r2SCAN+rVV10 predicts that the reaction O-Si(OEt)3* + H2O → O-Si(OH)(OEt)2* + EtOH (co-reactant's ligand exchange; following O-H* + Si(OEt)4 → O-Si(OEt)3* + EtOH; the grafted Si is bonded to one O of the surface) on alpha-cristobalite SiO₂ (101) surface, single silanol coverage 4.9 /nm² (periodic surface cell, 1.63 nm²) (remark: the saddle covers only part of the step) has a Bader charge of the reacting Si atom at the transition state of 3.34 e.